Calculated properties

At the r²SCAN level, CaCuIn5 in No. 123 shows a volume of 23.6 Å³ per atom.

At the r2SCAN+rVV10 level, CuK2P in No. 63 shows a volume of 25.4 Å³ per atom.

According to r2SCAN+rVV10, Hf3C2O in C2/m has a volume of 12.2 Å³ per atom.

According to r²SCAN, HPd3Sn in No. 221 has a volume of 13.4 Å³ per atom.